First-principles data

At the BEEF-vdW on rev-vdW-DF2 geometries level, an ordered monolayer of the amine C12H27N (R-NH2 → RNH2*, R = dodecyl) on (0001) face of bare rhenium (packing density 4.36 molecules/nm², 2 per supercell) (remark: not checked against measurements) shows an energy change per molecule on reaction of the gas with the uncoated surface (negative if energy is released) of -1.34 eV and a φ (uncoated substrate) of 5.24 eV.
At the RPBE level, C GB diffusion, Σ5 (001) twist boundary in fcc Cu (remark: the same calculation in r2SCAN missed its lab check) shows an activation enthalpy of diffusion in the [310] direction, including any defect formation enthalpy of 0.60 eV.
According to HSE06 on r²SCAN geometries, an O atom (bonded to 1 In and 2 Ga; 2.77 Å from the defect) at interstitial H (charge +1; as a hydroxyl; nearest metals Ga at 2.4 Å, Ga at 2.4 Å, Zn at 2.6 Å, Zn at 2.7 Å and In at 2.8 Å) in amorphous In-Ga-Zn oxide (In:Ga:Zn = 1:2:1) (remark: such values missed their lab check; a learned potential made the glass) has a NQCC C_Q for ¹⁷O of 4.87 MHz.
According to r²SCAN-D4//rev-vdW-DF2, the sublimation 1/2 Mg2(NiPr2)2(tBu)2(s) → MgC10H23N(g) (molecular crystal, space group P21/c, 4 formula units per primitive cell) (remark: the same calculation in rev-vdW-DF2 missed its lab check on differences between like compounds) has an electronic sublimation energy (no vibrational corrections) of 173.9 kJ/mol and a heat of sublimation at 298 K (approximated as static energy − 2RT) of 169.0 kJ/mol.
At the LAK ΔSCF on r²SCAN geometries level, an O atom (neighbours Zn at 1.91 Å (which has 4 O), Zn at 1.92 Å (4 O), Zn at 1.92 Å (4 O), Zn at 2.41 Å (4 O); 2.79 Å from the defect) at interstitial H (charge -1; as H on metal; nearest metals Zn at 1.6 Å, Zn at 1.6 Å, Zn at 2.8 Å, Zn at 2.9 Å and Zn at 3.2 Å) in amorphous Ga-Zn oxide (Ga:Zn = 1:5) (remark: not checked against measurements; a learned potential made the glass; usually not the lowest form at this charge; includes a lasting rearrangement of the glass; without the cell's charged background, about 0.2 eV higher per unit of positive charge) shows a XPS chemical shift ΔEb of the O 1s level relative to its mean in the defect-free film of -0.59 eV.
According to r²SCAN+rVV10, the reaction In(CH3)3(g) → In(CH3)2* + CH3* (dissociative adsorption; In(CH3)2 goes to the Sb atom and CH3 to the Al atom) at two bonded surface atoms (bare Al and bare Sb) on clean AlSb(110) (1.61 nm² cell) has an In–Sb distance for the bond formed in the reaction, in the product of 2.82 Å and a C–Al distance for the bond formed in the reaction, in the product of 1.96 Å.
According to r²SCAN+rVV10, the polar Pca2₁ phase of HfO2 with 12.5 cat.% Y and compensating vacancies on 3.12% of O sites (Hf28Y4O62 SQS supercell, one configuration, matched to the polar phase's (111) plane at -2% biaxial strain, own lowest-energy orientation) has a V/N_cation of 33.25 Å³ and an average in-plane stress (positive = tensile, negative = compressive) of -6.2 GPa.
At the ωB97M-V/SMD//B3LYP-D4 level, third transition state, NH2O⁻(aq) cleavage of Si-Si in SiH(OH)2-SiH3 (cluster model of Si) (3 further explicit waters, etchant at 1 mol/L, associative path; at this point: H transfer) shows a q_IAO(central Si) of 1.65 e and a partial charge on the leaving silicon from intrinsic atomic orbital analysis of -0.08 e.
At the ωB97M-V//ωB97X-D3(BJ) level, gaseous Ru(acac)3 (acac: acetylacetonate) shows a ground-state spin degeneracy 2S+1 of 2.
At the DFT (LDA) level, anatase TiO2:Gd,F (1 Gd replacing Ti, 1 F replacing O, 16-formula-unit cell) (most stable arrangement identified, P1 cell fully relaxed at 0 GPa, ideal anatase axis convention with a ≤ b) (remark: not checked against measurements; functionals give different space groups) shows an a of 3.745 Å, a lattice constant b of 3.762 Å, a lattice parameter c of 9.737 Å, a cell volume divided by the number of formula units of 34.29 Å³ and a greatest deviation of any interaxial angle from 90° of 0.3 °.
At the DFT (r2SCAN) level, an O atom (bonded to 3 Ga; 3.17 Å from the defect) at an O vacancy (charge +2; the missing O was bonded to 4 Ga; nearest metals Ga at 2.0 Å, Ga at 2.1 Å, Ga at 2.5 Å, Ga at 2.7 Å and Ga at 3.1 Å) in a-Ga2O3 (remark: not checked against measurements; a learned potential made the glass; without the cell's charged background, about 0.2 eV higher per unit of positive charge; with the core hole its sign may differ) shows an O 1s binding energy shift without final-state effects, relative to the O average in the defect-free film of -0.04 eV and an O 1s binding energy shift in the initial-state approximation, relative to the same atom without the defect of -0.48 eV.
At the HSE06 on r²SCAN+rVV10 geometries level, wurtzite AlN with B on 8.33% of the cation sites and Y on 8.33% of the cation sites (stress-free, one quasi-random Al40B4Y4N48 cell, uniform polarization reversal through the layered hexagonal structure) (remark: not checked against measurements) shows a polarization switching barrier of 270.9 meV per formula unit.
At the HSE06-D3(BJ)//r²SCAN+rVV10 level, the etch step (*N)2Si(OH)2 + H2O(g) → (*N)Si(OH)3 + *NH (H2O breaking the Si-N back bond, with a neighbouring group of the surface as the proton's relay; once the site has reacted with 1 H2O) on NH2/NH-terminated β-Si3N4(10-10) (4.5 NH2/nm², 4.5 NH/nm²) (1.32 nm² surface cell) shows a calculated HOMO–LUMO gap of the thin slab before the step, including surface states of 4.92 eV, an energy of the highest occupied state of the initial slab, referenced to vacuum of -5.86 eV, a lowest unoccupied orbital energy of the initial slab on the absolute vacuum scale of -0.94 eV and a calculated E_gap (thin slab, incl. surface states, products adsorbed) of 4.69 eV.
According to hybrid DFT (HSE06), a H–Ta defect pair (H_i–Ta_Hf) in HfZrO4 (hafnium zirconate) (space group #7) (ordered alloy, lowest-energy configuration for each charge state) (remark: the supercell may bias an open shell's anisotropy; a charge isn't stable at this strain; not checked against measurements) has a thermodynamic transition level ε(0/-1) relative to the valence band maximum under +2% biaxial strain in the (001) plane of 4.826 eV.
At the rev-vdW-DF2 level, the band of the antisymmetric Al-Cl stretch of Cl bonded to Al (mixed with the Al-O stretch of OH bonded to Al and Si; one mode per cell) at the reacting site after the step O-SiMe3* + AlCl3 → O-AlCl2* + SiMe3Cl (earlier: SiMe3(NMe2) binds at O-H and loses NMe2 as HNMe2) on OH-terminated α-cristobalite SiO2(101) with 4.9 single Si-OH groups per nm² (cell area 1.6 nm²) (remark: such values missed their lab check in r2SCAN+rVV10; the product may have lower forms; less sure, as it couples to atoms that were held) shows a harmonic frequency ω of 539 1/cm.
According to r²SCAN on HSE06 geometries, an O–Hf defect pair (O_i–Hf_Al) in corundum (aluminum(III) oxide) (charge 0, spin 1/2, about C1 symmetry, nucleus: Al with 7 O at 1.88 to 2.12 Å, 1.98 Å from the atom with the most spin) (remark: this charge is never the stable one) has a local spin population from Voronoi analysis of -0.005 electrons.
At the DFT (r2SCAN) level, Hf_i in amorphous ZrB2 (relaxation started from the biggest holes in the network, averaged over sites) (remark: not checked against measurements; a learned potential made the glass; the glass settled further at some sites) shows an incorporation energy with respect to bulk Hf of 0.02 eV.
According to HSE06+D3(BJ), a missing W atom near the interface between an amorphous HfO2 overlayer and monolayer WSe2 (depth 3.2 Å in the WSe2 monolayer from interface 2, 6 Se neighbours) (remark: one site in one model) has a spin-only total magnetic moment of the supercell, charge state 0 of 0.00 Bohr magnetons and a shortest Se-Se distance across the vacancy in charge state 0 of 3.21 Å.
According to optB88-vdW//rev-vdW-DF2, the reaction MoO2(acac)2* → MoO(acac)2* + O* on Mo(110) precovered with 4.6 NH per nm² (1.75 nm² cell, acac: acetylacetonate) (remark: the same calculation in rev-vdW-DF2 missed its lab check on clean surfaces' barriers; the barrier may be too high, as the path starts above the reactants' lowest state; the layer rearranges into a higher form than its reference, and a lower one may exist) has an energy barrier for the surface reaction from the adsorbed initial state of 0.54 eV and a transition-state energy referenced to the vapor-phase reactant of -4.96 eV.
At the DFT (PBEsol) level, the band of the antisymmetric deformation of GeH3 bonded to Ge (2 modes per cell) at the reacting site after the step Ge2H6(g) → Ge2H5* + H* (at the two atoms of one dimer (bare Si and bare Si)) on Si(001)-(2×1) slab with the remaining surface sites passivated by hydrogen (cell area 2.4 nm²) (remark: the product may have lower forms) shows an intensity-weighted band center in the harmonic approximation of 840 1/cm.
At the hybrid DFT (HSE06) level, a Zn–Ca defect pair (Zn_Al–Ca_Al) in 2H-aluminium nitride (charge +1, spin 3/2, about Cs symmetry, nucleus: N with 3 Al at 1.90 to 1.95 Å and 1 Ca at 2.22 Å, with the most spin, mean of 2 alike) (remark: a state with opposed spins is lower; the ground state is unsure) shows a principal component of A(¹⁴N) with the smallest absolute value of -4.14 MHz, a ¹⁴N A-tensor eigenvalue of intermediate magnitude of -4.22 MHz, a ¹⁴N hyperfine A-tensor eigenvalue with the largest absolute value of 31.1 MHz and a core spin-polarisation contribution to the ¹⁴N Fermi contact term of -11.7 MHz.
According to rev-vdW-DF2, Hf(HBr)(NH2)Br2 adsorbed on HfN(100) exposing both Hf and N atoms (remark: a structure isn't fully relaxed; a bond is so stretched that an adsorbate may be little more than its pieces; some starts fell apart, so it may be short-lived) has a Bader net charge Q_ads of -0.84 e, a Δφ on adsorption at 1.03 nm² per adsorbate of 0.98 eV and a highest harmonic vibrational frequency of the adsorbate of 3424 1/cm.
According to BEEF-vdW on rev-vdW-DF2 geometries, an ordered monolayer of the phosphonic acid C8H19O3P (R-PO(OH)2 → RPO3H* + ½ H2, R = octyl) on pristine TiC(100) (packing density 3.57 molecules/nm², 1 per supercell) (remark: not checked against measurements) has an energy change per molecule on reaction of the gas with the uncoated surface (negative if energy is released) of -1.86 eV and a φ (uncoated substrate) of 4.66 eV.
At the r²SCAN+rVV10 level, initially bare Si0.5Ge0.5(100), with buckled dimers (p(2×2)), after adsorbing 4.9 Cl per nm² (1.23 nm² cell) (remark: one random arrangement of the alloy) shows a mean net atomic charge (Bader) before modification, surface Si that gains 1 added Cl neighbours of 0.03 e, a mean net atomic charge (Bader) after modification, surface Si with 1 added Cl neighbours of 0.86 e, a bond distance before modification, averaged over the intact back bonds to the Ge and Si neighbors of surface Si that goes on to bind 1 added Cl of 2.382 Å and an avg. length of intact Si–Ge/Si–Si back bonds, after modification, surface Si with 1 added Cl of 2.412 Å.